First-principles data

## strontium gold gallium germanide Sr2Au3GaGe4 (P-4m2, No. 115)
DFT (r2SCAN) results
calculated band gap: 0.0 eV

## Cm2SiBr2 (P-3m1, No. 164)
hybrid DFT (HSE06) results
calculated band gap: 0.0 eV

## erbium silver selenide ErAgSe2 (P212121, No. 19)
hybrid DFT (HSE06) results
remark: 4f levels left out
calculated band gap: 2.0 eV

## Tl2BaMo2O8 (R-3m)
GW (G₀W₀@r²SCAN) results
calculated band gap: 5.8 eV

## BaPb(CO3)2 (C2/c, No. 15)
hybrid DFT (HSE06) results
calculated band gap: 5.9 eV

## YCo2As2 (I4/mmm)
DFT (r2SCAN) results
calculated band gap: 0.0 eV

## ordered LiZr0.5Ti0.5RhSn (P-4m2, No. 115)
hybrid DFT (HSE06) results
calculated band gap: 1.5 eV

## AgCr(SeO3)2 (Pna21)
hybrid DFT (HSE06) results
calculated band gap: 3.9 eV